We ran r2SCAN+U on Fe1 O8 Rb1 S2 (No. 12) and found that its density is 2.98 g/cm³.
When Al1 Ni3 Ti2 (No. 164) is calculated with GGA-PBE, the density is 6.27 g/cm³, the energy above competing phases is 19 meV/atom, the cohesive energy is 5.25 eV/atom and the states at Fermi level is 0.93 per eV per atom.
We ran r²SCAN on La2 Mn2 O11 Ti2 (No. 8) and found that its formation energy is -3.0 eV per atom.
When Ba1 Cl1 In1 O2 (No. 187) is calculated with HSE, the calculated least direct gap is 3.83 eV.
We ran GGA-PBE on Ir3 La4 (No. 220) and found that its density is 10.28 g/cm³, its energy above competing phases is -5 meV/atom, its cohesive energy is 6.24 eV/atom and its states at Fermi level is 0.66 per eV per atom.
Experimentally, Cl1 Ga1 Te1 (phase not stated) has a density of 4.17 g/cm³. We ran r2SCAN+D4 on Cl1 Ga1 Te1 (No. 58) and found that its density is 4.44 g/cm³ and its energy above competing phases is -55 meV/atom.
When Cl1 Mo3 Se3 (No. 148) is calculated with HSE, the calculated band gap is 0.0 eV.
When Ag1 Mn2 O4 (No. 15) is calculated with r²SCAN, the largest atomic moment is 3.24 μB, the magnetisation is 0.00 T and the lead of parallel spins over the best other order is -41 meV per magnetic atom.
We ran HSE on K2 O6 Tc1 U1 (No. 225) and found that its largest atomic moment is 1.71 μB, its magnetisation is 0.00 T and its lead of parallel spins over the best other order is -37 meV per magnetic atom.
We ran r²SCAN on As1 Cs1 Fe1 Hg1 (No. 129) and found that its largest atomic moment is 2.99 μB, its magnetisation is 0.00 T, its size of the spin polarisation at Fermi level is 0.0 % and its lead of parallel spins over the best other order is -308 meV per magnetic atom.
We ran r2SCAN+U on CrRuF7 (P-1) and found that its magnetic moment is 0.0 μB per atom.
We ran r²SCAN on P1 Tc1 Zr1 (No. 62) and found that its calculated band gap is 0.0 eV.